DFT results

CuAu-I-type PtMn, +1.6% uniaxial strain along [001], other dimensions held by r²SCAN+rVV10 -> total magnetic moment per atom 0.0 μB/atom
Eu4SSe2Te (Cmmm) by HSE -> total magnetic moment per atom 3.5 μB/atom
intermetallic VCu3 (No. 221) by HSE -> total magnetic moment per atom 1.0 μB/atom
intermetallic Ta2AlCo5 (No. 21), -1.2% uniaxial strain along [100] by GGA-PBEsol -> total magnetic moment per atom 0.2 μB/atom
C38-type manganese aluminum germanide, -2% biaxial strain in the (110) plane by HSE -> total magnetic moment per atom 1.2 μB/atom; vs expt.: unstrained MnAlGe (Cu2Sb type, P4/nmm): saturation moment per atom = 0.567 μB (spontaneous moment)
ordered VS0.5Se0.5Te (No. 160) by DFT-LDA -> total magnetic moment per atom 0.2 μB/atom
GdAlTe2 (P1) by r²SCAN -> total magnetic moment per atom 1.8 μB/atom
intermetallic VRuPtAu (No. 47), +1.5% biaxial strain in the (100) plane by GGA-PBEsol -> total magnetic moment per atom 0.1 μB/atom
beryllium manganese oxide BeMn2O3 (No. 44) by r²SCAN+rVV10 (remark: not the ground state) -> total magnetic moment per atom 1.7 μB/atom
hexagonal InFeO3, at 6 GPa by GGA-PBEsol (remark: not the ground state) -> total magnetic moment per atom 0.5 μB/atom
Co2Pd3Pt3 (Fmmm) by r²SCAN -> total magnetic moment per atom 0.8 μB/atom
intermetallic FeAu5 (No. 65) by HSE -> total magnetic moment per atom 0.6 μB/atom
barium lutetium iron oxide Ba2LuFeO6 (No. 225) by LC-ωPBE (remark: not the ground state) -> total magnetic moment per atom 0.3 μB/atom
Cr2FeCo3Ga2C2 (Fmmm) by r²SCAN -> total magnetic moment per atom 0.8 μB/atom
orthorhombic copper germanate, -1.5% uniaxial strain along [010], other dimensions held by TASK (remark: not the ground state) -> total magnetic moment per atom 0.2 μB/atom
intermetallic Cu3CeBi2 (No. 164) by DFT-LDA -> total magnetic moment per atom 0.1 μB/atom